Simulation summary

[rev-vdW-DF2 on r2SCAN+rVV10 geometries] h-BN monolayer, free-standing, with a 21.8° tilt grain boundary of 5- and 7-membered rings with like-atom B-B bonds, and one K atom (remark: not checked against measurements): barrier to pass through the sheet from where it lands (from above) = 8.21 eV, barrier to pass through the sheet from where it lands (from below) = 8.08 eV
[HSE06+rVV10 on r2SCAN+rVV10 geometries] one Ir atom on suspended single-layer 1H-WSe2 with a vacancy cluster of one W plus three nearest-neighbour Se atoms, cut from the top face (remark: not checked against measurements; leaving the opening costs more): barrier to pass through the sheet from where it lands (from above) = 0.23 eV, barrier to pass through the sheet from where it lands (from below) = 0.12 eV